Computed values

## Ba2MnTaO6 (I4/mmm)
r²SCAN results
E_form: -3.0 eV/atom

## Ba2CoPtO6 (P-3m1)
r²SCAN+U results
E_form: -1.9 eV/atom

## K2CuAuCl6 (P2_1/c)
r²SCAN+rVV10 results
E_form: -1.3 eV/atom

## EuPd3B (Pm-3m)
r²SCAN results
E_form: -0.5 eV/atom

## ScRh6As4 (P-6m2)
r²SCAN results
E_form: -0.7 eV/atom

## Na5Co3H12 (Im-3m)
GGA-PBE results
E_form: -0.1 eV/atom

## Eu2(CN2)F2 (I4/mmm)
r²SCAN results
E_form: -2.3 eV/atom

## Ag2YBiS4 (R-3m)
r²SCAN results
E_form: -0.9 eV/atom

## LiFeS2 (Cm)
r²SCAN results
E_form: -0.8 eV/atom

## KVTeO6 (P3)
r²SCAN+rVV10 results
E_form: -1.9 eV/atom

## Gd2O3 (Pnma)
r²SCAN results
E_form: -3.6 eV/atom
expt.: Gd2O3 (Ia-3): formation enthalpy -3.763 eV/atom (298 K, combustion calorimetry)

## Na2Fe(SO4)2 (P-1)
r²SCAN results
E_form: -1.7 eV/atom

## Na2CaC4 (P-4m2)
r²SCAN results
E_form: 0.2 eV/atom

## (PH4)(PF3)2(PO2F2) (P2)
r²SCAN+rVV10 results
E_form: -1.8 eV/atom

## KLuI4 (P2/c)
HSEsol results
E_form: -1.5 eV/atom

## ZnFeBTe4O12 (I2_12_12_1)
r²SCAN+U results
E_form: -1.4 eV/atom